DFT results

At the TASK on r2SCAN+rVV10 geometries level, 2H-MoSe2 (P63/mmc) with Sb on 6.25% of the Se sites (2.0×10²¹ cm⁻³) (bulk layered crystal, periodic array of neutral dopants, at the undoped r2SCAN+rVV10 lattice, no spin-orbit coupling) (remark: not checked against measurements) shows an atom-projected weight of Sb at the conduction band edge EC of 1.9 % and a CBM exchange splitting ΔEex (minority − majority) of 0.048 eV.